Task: estimate the DFT-HSE06 result for InCrI6 (C2).
Answer: theoretical smallest valence-to-conduction band separation at the same k-point 2.14 eV and theoretical energy gap including spin-orbit interaction 1.84 eV